With r2SCAN, we obtain for the (131̄) surface plane of tungsten aluminum germanide W₂Al₃Ge (C2) a surface energy of 1.91 J m-2.

With PBEsol, we obtain for the (310) A-site-ordered perovskite calcium copper ruthenate surface a surface energy of 1.45 J m-2.